CrPd₅P [#123]
functional: WC
DOS near E_F (about ±0.4 eV): 0.681 states/eV per atom
spin polarisation of the electronic states near the Fermi level: 70.72 %
maximum local spin moment: 3.395 Bohr magnetons

FeNiZn₂ [#123], (110) facet, t_film = 3.7 Å
functional: r2SCAN+rVV10
workfunction: 4.5 eV

La₃YSb₄ [#65]
functional: PET-OMat-S (machine-learned potential)
E_form: -1.2 eV atom⁻¹

Sr2ZnO3 [C2/c], (001) surface, 11.8 Å film
functional: HSE12s
calculated electronic band gap: 3.7 eV

ordered Ba₀.₅Sr₀.₅Mg₂ [#216], Hᵢ×, supercell of 24 atoms
functional: r²SCAN
largest atomic shift in the host crystal: 0.099 angstrom

GdZnAsO [P4/nmm], neutral Zn vacancy, 32-atom cell
functional: HSE
calculated maximum bandgap in the neighbourhood of the Fermi energy: 1.513 eV
calculated HOMO-LUMO gap: 0.000 eV

Pb₃Sn₂Se₂Te₃ [#12], (100) facet, t_film = 6.4 Å
functional: SevenNet-0 (machine-learned potential)
γ_surf: 0.3 J/m^2

PtAs [#194]
functional: HSE
calculated electronic band gap: 0.0 eV

FeSO₄ [#31], (100) facet, t_film = 8.9 Å
functional: HSE
remark: not the ground state; doubtful: the result may have an error that comes from the set-up or the analysis
maximum local spin moment: 3.586 Bohr magnetons

SnTiNb₂S₈, V_{S}× (site 7 of 8) in a sheet, supercell of 36 atoms
functional: r²SCAN
DOS near E_F (about ±0.4 eV): 0.318 states/eV per atom

ScCoGa₃ [#221], Si_{Ga} (14-fold site), 1 of 18 replaced
functional: LDA
DOS near E_F (about ±0.4 eV): 0.472 states/eV per atom

MgAu₂ZnAl [#156], Zn_{Mg}×, 30-atom simulation cell, with respect to the elemental phases
functional: GGA-PBEsol
energy of formation: 0.7 eV